Relaxed structures from a DFT study of Te on Sb's site at the Ga core of the 90° Shockley partial in GaSb (F-43m)

They can include metastable forms and reference structures, such as a clean host or a free molecule. Learned potentials proposed many of the starting structures, and made any amorphous part.

The defect in the dipole's cell (Ga288Sb287Te, net moment 1 μB), relaxed in r2SCAN:
576
Lattice="21.2393 -21.3152 0.0118 23.7565 21.3152 -0.032 0 0 17.3492" pbc="T T T"
Sb 22.124 -18.206 0.027
Ga 24.596 -17.306 0.02
Sb 24.49 -14.65 0.013
Sb 16.974 -14.639 0.018
Ga 19.483 -13.751 0.019
Ga 26.955 -13.719 0.005
Sb 11.88 -11.097 0.025
Sb 19.444 -11.088 0.013
Sb 26.922 -11.078 0
Ga 21.952 -10.207 0.008
Sb 21.983 -7.547 0.008
Ga 24.491 -6.656 0
Ga 31.921 -6.698 0.006
Ga 9.3 -6.629 0.017
Ga 16.981 -6.649 0.005
Sb 9.206 -3.964 0.018
Sb 17.104 -3.986 -0.005
Sb 24.61 -3.996 -0.002
Sb 31.969 -4.049 -0.001
Ga 4.146 -3.106 0.025
Ga 19.656 -3.106 0.002
Sb 20.008 -0.458 0.003
Sb 22.858 3.107 -0.005
Sb 38.353 3.059 0.011
Sb 15.529 3.255 -0.009
Ga 33.082 3.902 0.049
Ga 25.385 4.011 -0.007
Ga 40.847 4.015 0
Ga 18.012 4.069 -0.005
Sb 33.099 6.599 0.014
Sb 18.071 6.699 -0.002
Sb 25.502 6.668 -0.004
Ga 28.026 7.545 -0.001
Ga 35.629 7.521 -0.003
Ga 20.556 7.575 -0.007
Sb 20.574 10.22 -0.002
Sb 28.063 10.209 -0.002
Ga 15.611 11.053 0.015
Ga 23.063 11.11 -0.007
Ga 30.58 11.093 0.009
Sb 23.023 13.763 -0.005
Sb 30.552 13.763 -0.004
Ga 18.055 14.584 -0.018
Ga 25.515 14.654 -0.007
Sb 25.409 17.31 -0.009
Ga 20.405 18.186 -0.012
Sb 3.791 -0.449 0.117
Ga 8.588 0.441 0.074
Ga 1.257 0.453 0.066
Sb 15.585 13.687 0.051
Ga 34.472 -3.261 0.155
Ga 15.022 0.689 0.31
Sb 34.997 -0.681 0.634
Ga 12.7 0.755 1.192
Sb 37.61 -0.651 1.935
Sb 13.229 -3.854 1.994
Sb 11.875 3.168 2.032
Sb 30.628 -11.101 2.141
Ga 13.166 -6.556 2.106
Ga 15.864 -3.06 2.15
Sb 31.091 -0.493 2.095
Ga 26.282 0.458 2.091
Sb 26.64 3.105 2.148
Ga 7.032 4.052 2.128
Ga 14.286 4.165 2.117
Ga 9.416 7.588 2.094
Sb 18.387 -18.195 2.191
Ga 20.875 -17.295 2.193
Sb 20.751 -14.642 2.184
Sb 28.191 -14.625 2.158
Ga 15.655 -13.799 2.186
Ga 23.242 -13.756 2.178
Sb 15.65 -11.109 2.177
Sb 23.2 -11.101 2.173
Ga 33.126 -10.284 2.153
Ga 10.622 -10.17 2.197
Ga 18.174 -10.212 2.185
Ga 25.69 -10.204 2.171
Sb 33.113 -7.66 2.156
Sb 25.715 -7.552 2.167
Sb 10.63 -7.469 2.183
Sb 18.211 -7.537 2.189
Ga 20.74 -6.66 2.179
Ga 28.209 -6.672 2.155
Sb 5.449 -3.975 2.203
Sb 20.866 -3.996 2.183
Sb 28.303 -4.017 2.153
Ga 38.003 -3.264 2.163
Ga 30.799 -3.151 2.169
Ga 23.393 -3.094 2.164
Ga 7.953 -3.029 2.223
Sb 16.415 -0.441 2.235
Sb 23.728 -0.445 2.151
Ga 18.913 0.459 2.207
Ga 42.51 0.467 2.164
Sb 4.597 3.102 2.179
Sb 19.154 3.112 2.169
Ga 36.934 3.852 2.168
Ga 21.654 4.009 2.167
Ga 29.215 3.96 2.154
Sb 29.298 6.637 2.159
Sb 36.884 6.564 2.159
Sb 21.765 6.664 2.165
Sb 14.355 6.77 2.162
Ga 31.843 7.501 2.197
Ga 16.852 7.57 2.168
Ga 24.266 7.564 2.165
Sb 16.856 10.199 2.18
Sb 24.304 10.222 2.166
Sb 31.867 10.197 2.176
Ga 19.331 11.097 2.168
Ga 26.81 11.113 2.165
Sb 19.287 13.742 2.169
Sb 26.785 13.776 2.165
Ga 21.762 14.64 2.163
Ga 29.293 14.676 2.169
Sb 21.648 17.291 2.158
Ga 24.117 18.195 2.156
Sb 23.777 20.854 2.174
Ga 35.589 -6.816 2.259
Sb 35.562 -4.19 2.343
Ga 5.081 0.46 2.267
Sb 34.286 3.003 2.271
Sb 7.671 -0.368 2.406
Ga 33.552 0.429 2.539
Te 12.693 -0.396 3.873
Ga 12.05 -3.09 4.241
Ga 29.887 0.43 4.245
Ga 38.638 0.44 4.245
Ga 10.67 4.11 4.246
Sb 10.659 6.736 4.248
Sb 24.478 -14.656 4.348
Ga 19.478 -13.765 4.35
Ga 26.956 -13.768 4.339
Sb 19.445 -11.103 4.346
Sb 26.905 -11.123 4.335
Ga 29.387 -10.254 4.316
Ga 14.391 -10.167 4.335
Ga 21.953 -10.218 4.342
Sb 21.987 -7.559 4.339
Sb 29.379 -7.623 4.323
Sb 14.41 -7.468 4.309
Ga 31.878 -6.847 4.323
Ga 24.489 -6.659 4.333
Sb 31.877 -4.232 4.314
Sb 24.607 -4.003 4.327
Ga 19.628 -3.086 4.349
Ga 27.111 -3.109 4.318
Sb 27.389 -0.456 4.299
Sb 41.22 -0.465 4.268
Ga 1.238 0.456 4.349
Sb 15.438 3.147 4.274
Sb 22.873 3.108 4.331
Sb 38.313 3.089 4.327
Sb 8.211 3.218 4.333
Ga 17.942 4 4.333
Ga 25.403 4.006 4.321
Ga 40.836 3.998 4.318
Sb 18.039 6.651 4.338
Sb 25.518 6.67 4.326
Ga 20.53 7.544 4.333
Ga 35.629 7.5 4.339
Ga 13.13 7.605 4.332
Ga 28.044 7.558 4.323
Sb 13.119 10.224 4.335
Sb 20.559 10.195 4.334
Sb 28.089 10.232 4.327
Ga 23.047 11.097 4.334
Ga 30.612 11.136 4.337
Sb 23.007 13.752 4.334
Sb 30.615 13.827 4.332
Ga 18.048 14.608 4.347
Ga 25.498 14.642 4.33
Sb 25.382 17.297 4.327
Ga 20.399 18.2 4.322
Sb 22.125 -18.205 4.361
Ga 24.599 -17.304 4.359
Sb 16.967 -14.656 4.35
Sb 11.881 -11.113 4.358
Ga 16.958 -6.616 4.356
Ga 9.384 -6.519 4.363
Sb 39.202 -4.061 4.369
Sb 17.053 -3.941 4.367
Sb 9.379 -3.799 4.367
Ga 4.109 -3.117 4.359
Sb 3.752 -0.459 4.364
Sb 19.989 -0.439 4.424
Ga 15.245 0.487 4.395
Ga 22.542 0.458 4.356
Sb 30.438 3.054 4.35
Ga 33.058 3.896 4.448
Sb 33.09 6.591 4.395
Ga 15.62 11.036 4.358
Sb 15.6 13.659 4.395
Ga 34.293 -3.294 4.503
Ga 8.78 0.645 4.662
Sb 33.799 -0.698 4.972
Ga 11.029 0.647 5.747
Sb 31.174 -0.678 6.264
Sb 11.84 3.133 6.375
Ga 9.426 7.572 6.439
Sb 18.353 -18.207 6.527
Ga 20.85 -17.313 6.526
Sb 20.735 -14.655 6.524
Sb 28.188 -14.618 6.52
Ga 23.23 -13.771 6.519
Ga 15.701 -13.75 6.519
Sb 15.673 -11.077 6.5
Sb 23.186 -11.114 6.514
Sb 30.63 -11.108 6.482
Ga 33.115 -10.251 6.514
Ga 10.623 -10.18 6.528
Ga 18.194 -10.202 6.512
Ga 25.676 -10.223 6.502
Sb 25.693 -7.573 6.504
Sb 33.103 -7.629 6.52
Sb 10.63 -7.48 6.53
Sb 18.23 -7.538 6.507
Ga 20.754 -6.66 6.506
Ga 28.187 -6.713 6.495
Ga 13.164 -6.566 6.497
Sb 28.247 -4.069 6.493
Sb 5.423 -4.007 6.516
Sb 20.879 -4.002 6.502
Sb 13.222 -3.864 6.511
Ga 30.736 -3.275 6.464
Ga 37.942 -3.15 6.518
Ga 23.407 -3.101 6.499
Ga 7.912 -3.049 6.528
Sb 23.75 -0.453 6.511
Sb 37.637 -0.49 6.482
Ga 42.464 0.449 6.459
Ga 26.26 0.474 6.488
Sb 4.593 3.113 6.516
Sb 19.128 3.097 6.507
Sb 26.622 3.117 6.499
Ga 14.318 4.022 6.478
Ga 21.643 3.993 6.496
Ga 29.176 4 6.49
Ga 37.037 3.979 6.535
Ga 7.038 4.063 6.527
Sb 36.949 6.65 6.507
Sb 14.332 6.666 6.484
Sb 21.759 6.654 6.499
Sb 29.283 6.664 6.502
Ga 16.821 7.534 6.509
Ga 24.265 7.548 6.495
Ga 31.822 7.536 6.537
Sb 16.843 10.173 6.527
Sb 24.301 10.207 6.498
Sb 31.859 10.219 6.515
Ga 19.323 11.074 6.503
Ga 26.807 11.094 6.497
Sb 19.288 13.72 6.506
Sb 26.774 13.756 6.495
Ga 21.756 14.649 6.5
Ga 29.278 14.648 6.496
Sb 21.648 17.305 6.497
Ga 24.119 18.207 6.495
Sb 23.785 20.868 6.483
Ga 35.59 -6.8 6.565
Sb 35.551 -4.176 6.622
Ga 15.819 -3.01 6.555
Sb 7.348 -0.431 6.611
Ga 4.861 0.454 6.561
Ga 18.676 0.459 6.579
Sb 34.51 3.066 6.61
Sb 16.061 -0.349 6.753
Ga 35.168 0.48 6.878
Sb 11.076 -0.429 8.239
Ga 30.129 0.442 8.532
Sb 14.442 -7.518 8.646
Ga 11.701 -3.023 8.579
Sb 27.543 -0.459 8.593
Sb 30.474 3.086 8.631
Ga 10.688 4.083 8.562
Sb 10.651 6.71 8.603
Ga 13.131 7.564 8.649
Sb 22.116 -18.21 8.696
Ga 24.589 -17.312 8.693
Sb 24.483 -14.657 8.686
Sb 16.969 -14.645 8.694
Ga 19.478 -13.755 8.695
Ga 26.949 -13.727 8.677
Sb 11.881 -11.105 8.701
Sb 19.441 -11.091 8.689
Sb 26.912 -11.088 8.673
Ga 14.403 -10.199 8.673
Ga 21.95 -10.209 8.683
Ga 29.401 -10.224 8.65
Sb 29.408 -7.585 8.665
Sb 21.982 -7.548 8.683
Ga 24.49 -6.658 8.676
Ga 31.896 -6.731 8.683
Ga 9.298 -6.632 8.699
Ga 16.981 -6.649 8.677
Sb 31.925 -4.094 8.673
Sb 39.185 -4.07 8.671
Sb 9.205 -3.967 8.703
Sb 17.104 -3.986 8.673
Sb 24.608 -3.997 8.674
Ga 4.143 -3.103 8.699
Ga 19.656 -3.107 8.674
Ga 27.12 -3.101 8.664
Sb 20.007 -0.459 8.672
Sb 41.342 -0.465 8.663
Ga 1.236 0.448 8.715
Ga 38.829 0.394 8.668
Ga 22.524 0.459 8.654
Sb 38.342 3.046 8.689
Sb 8.27 3.11 8.665
Sb 22.857 3.105 8.669
Sb 15.528 3.24 8.68
Ga 33.079 3.9 8.733
Ga 25.385 4.009 8.667
Ga 40.832 4.007 8.677
Ga 18.005 4.065 8.677
Sb 33.098 6.596 8.694
Sb 18.07 6.696 8.677
Sb 25.502 6.666 8.67
Ga 28.026 7.544 8.675
Ga 35.631 7.511 8.677
Ga 20.555 7.574 8.669
Sb 13.124 10.189 8.653
Sb 20.574 10.219 8.674
Sb 28.062 10.208 8.673
Ga 15.608 11.056 8.693
Ga 23.062 11.112 8.666
Ga 30.58 11.09 8.688
Sb 15.577 13.69 8.73
Sb 23.021 13.766 8.665
Sb 30.551 13.761 8.674
Ga 18.041 14.604 8.665
Ga 25.513 14.657 8.665
Sb 25.406 17.313 8.66
Ga 20.388 18.19 8.666
Ga 34.405 -3.274 8.814
Sb 3.781 -0.447 8.777
Ga 8.6 0.435 8.757
Ga 14.943 0.689 9.031
Sb 34.875 -0.712 9.222
Ga 12.661 0.671 10.033
Sb 13.229 -3.868 10.69
Sb 37.507 -0.569 10.739
Sb 11.881 3.159 10.704
Sb 28.189 -14.622 10.829
Sb 23.198 -11.103 10.848
Sb 30.628 -11.101 10.814
Ga 33.126 -10.281 10.83
Ga 25.686 -10.207 10.846
Sb 33.114 -7.659 10.832
Sb 25.71 -7.555 10.844
Ga 28.204 -6.678 10.833
Ga 13.169 -6.557 10.777
Sb 28.296 -4.023 10.834
Ga 30.791 -3.159 10.847
Ga 37.994 -3.164 10.847
Ga 23.392 -3.094 10.84
Ga 15.857 -3.046 10.82
Sb 31.077 -0.502 10.79
Sb 23.725 -0.444 10.824
Ga 26.279 0.457 10.767
Ga 42.521 0.462 10.831
Sb 4.594 3.1 10.85
Sb 19.155 3.106 10.846
Sb 26.64 3.104 10.824
Ga 21.651 4.007 10.842
Ga 29.213 3.961 10.83
Ga 7.027 4.056 10.802
Ga 14.289 4.157 10.808
Sb 29.298 6.638 10.835
Sb 36.886 6.554 10.84
Sb 21.765 6.662 10.838
Sb 14.355 6.765 10.841
Ga 9.417 7.588 10.768
Ga 16.85 7.571 10.846
Ga 24.265 7.564 10.838
Sb 24.304 10.223 10.838
Ga 19.33 11.1 10.841
Ga 26.809 11.115 10.839
Sb 19.286 13.745 10.839
Sb 26.785 13.778 10.837
Ga 21.762 14.641 10.835
Ga 29.292 14.68 10.845
Sb 21.65 17.29 10.827
Ga 24.118 18.195 10.826
Sb 23.786 20.853 10.838
Sb 18.382 -18.199 10.866
Ga 20.869 -17.298 10.866
Sb 20.75 -14.644 10.858
Ga 15.654 -13.801 10.863
Ga 23.241 -13.758 10.852
Sb 15.649 -11.11 10.852
Ga 10.622 -10.171 10.872
Ga 18.173 -10.211 10.859
Sb 10.632 -7.471 10.86
Sb 18.21 -7.536 10.863
Ga 35.583 -6.786 10.932
Ga 20.738 -6.659 10.853
Sb 5.452 -3.971 10.875
Sb 20.864 -3.995 10.857
Ga 7.957 -3.023 10.914
Sb 16.416 -0.432 10.915
Ga 5.084 0.458 10.93
Ga 18.907 0.452 10.875
Sb 34.297 2.986 10.943
Ga 36.949 3.839 10.857
Ga 31.844 7.497 10.876
Sb 16.855 10.201 10.856
Sb 31.868 10.194 10.853
Sb 35.566 -4.16 10.996
Sb 7.676 -0.359 11.091
Ga 33.547 0.412 11.195
Sb 12.673 -0.383 12.553
Ga 12.07 -2.976 12.906
Ga 29.871 0.437 12.923
Ga 38.783 0.444 12.88
Sb 15.442 3.106 12.947
Ga 10.669 4.114 12.9
Sb 10.659 6.74 12.923
Sb 22.125 -18.205 13.033
Ga 24.599 -17.305 13.031
Sb 24.48 -14.656 13.021
Sb 16.976 -14.648 13.026
Ga 19.484 -13.759 13.025
Ga 26.957 -13.766 13.012
Sb 11.881 -11.113 13.033
Sb 19.447 -11.098 13.021
Sb 26.906 -11.121 13.01
Ga 29.389 -10.254 12.99
Ga 14.391 -10.164 13.01
Ga 21.954 -10.214 13.017
Sb 21.986 -7.555 13.015
Sb 29.382 -7.622 12.999
Sb 14.409 -7.469 12.983
Ga 31.88 -6.841 12.998
Ga 24.489 -6.658 13.01
Ga 16.955 -6.612 13.03
Ga 9.384 -6.504 13.036
Sb 31.887 -4.227 12.991
Sb 24.605 -4.002 13.005
Sb 39.214 -4.048 13.016
Sb 17.047 -3.939 13.038
Sb 9.409 -3.792 13.039
Ga 4.11 -3.117 13.031
Ga 19.621 -3.086 13.023
Ga 27.111 -3.11 12.999
Sb 3.762 -0.458 13.032
Sb 27.38 -0.456 12.98
Sb 41.328 -0.462 12.987
Ga 1.252 0.457 13.014
Ga 22.54 0.457 13.03
Sb 22.873 3.107 13.005
Sb 30.439 3.054 13.025
Sb 38.338 3.083 13.017
Sb 8.205 3.23 13.003
Ga 17.928 3.992 13.005
Ga 25.401 4.007 12.995
Ga 40.843 4.007 12.997
Sb 18.039 6.644 13.01
Sb 25.518 6.671 12.999
Ga 20.528 7.541 13.005
Ga 35.631 7.5 13.013
Ga 13.13 7.608 13.007
Ga 28.042 7.56 12.998
Sb 13.121 10.229 13.01
Sb 20.56 10.192 13.004
Sb 28.088 10.234 13.001
Ga 15.62 11.049 13.031
Ga 23.047 11.096 13.007
Ga 30.611 11.14 13.011
Sb 23.009 13.751 13.005
Sb 30.618 13.83 13.005
Ga 18.053 14.622 13.014
Ga 25.499 14.642 13.003
Sb 25.384 17.297 12.998
Ga 20.42 18.199 12.999
Sb 19.992 -0.44 13.092
Ga 15.155 0.438 13.058
Ga 33.068 3.878 13.118
Sb 33.095 6.58 13.072
Sb 15.603 13.675 13.061
Ga 34.306 -3.29 13.168
Ga 8.783 0.664 13.364
Sb 33.848 -0.694 13.659
Ga 11.067 0.658 14.358
Sb 31.193 -0.659 14.926
Sb 11.823 3.141 15.044
Ga 30.753 -3.254 15.137
Sb 37.722 -0.485 15.098
Ga 42.56 0.463 15.142
Ga 14.306 4.014 15.127
Ga 9.428 7.577 15.113
Sb 18.369 -18.203 15.204
Ga 20.861 -17.306 15.204
Sb 20.743 -14.649 15.198
Sb 28.189 -14.611 15.197
Ga 23.237 -13.765 15.194
Ga 15.704 -13.744 15.192
Sb 15.673 -11.071 15.177
Sb 23.191 -11.109 15.189
Sb 30.634 -11.102 15.157
Ga 10.622 -10.174 15.2
Ga 18.194 -10.198 15.188
Ga 25.681 -10.218 15.177
Ga 33.119 -10.242 15.188
Sb 25.699 -7.569 15.179
Sb 33.113 -7.618 15.193
Sb 10.631 -7.477 15.199
Sb 18.227 -7.534 15.181
Ga 35.601 -6.789 15.238
Ga 20.751 -6.658 15.183
Ga 28.194 -6.706 15.17
Ga 13.164 -6.558 15.171
Sb 28.263 -4.063 15.171
Sb 5.424 -4.006 15.189
Sb 20.876 -4 15.177
Sb 13.216 -3.864 15.159
Ga 37.974 -3.15 15.174
Ga 7.916 -3.051 15.182
Ga 23.403 -3.1 15.176
Ga 15.81 -3.013 15.229
Sb 23.743 -0.451 15.189
Ga 4.853 0.453 15.24
Ga 26.25 0.477 15.165
Sb 4.592 3.114 15.191
Sb 19.132 3.097 15.176
Sb 26.621 3.119 15.174
Ga 21.644 3.994 15.169
Ga 29.176 4.002 15.163
Ga 37.049 3.988 15.201
Ga 7.035 4.071 15.196
Sb 14.333 6.661 15.154
Sb 21.76 6.654 15.173
Sb 29.283 6.666 15.176
Sb 36.951 6.656 15.183
Ga 16.82 7.535 15.177
Ga 24.265 7.549 15.169
Ga 31.822 7.536 15.207
Sb 16.844 10.175 15.196
Sb 24.301 10.208 15.172
Sb 31.86 10.22 15.187
Ga 19.326 11.071 15.172
Ga 26.807 11.095 15.171
Sb 19.296 13.716 15.168
Sb 26.773 13.757 15.169
Ga 21.765 14.643 15.175
Ga 29.278 14.65 15.167
Sb 21.662 17.297 15.171
Ga 24.132 18.204 15.173
Sb 23.85 20.869 15.175
Sb 35.576 -4.161 15.289
Sb 7.334 -0.435 15.286
Ga 18.692 0.457 15.251
Sb 34.53 3.051 15.289
Sb 16.093 -0.354 15.392
Ga 35.278 0.478 15.551
Sb 11.05 -0.422 16.866
Ga 11.7 -3.01 17.221
Ga 30.126 0.443 17.191
Ga 38.907 0.427 17.249
Ga 10.684 4.089 17.228
Ga 29.413 -10.208 17.326
Sb 29.429 -7.564 17.339
Sb 14.44 -7.511 17.321
Sb 39.208 -4.092 17.324
Ga 27.121 -3.098 17.334
Sb 27.539 -0.457 17.263
Sb 41.398 -0.463 17.32
Ga 22.524 0.461 17.336
Sb 8.266 3.113 17.335
Sb 30.476 3.085 17.302
Sb 10.651 6.715 17.281
Ga 13.133 7.566 17.315
Sb 13.126 10.19 17.324
Ga 14.402 -10.194 17.351
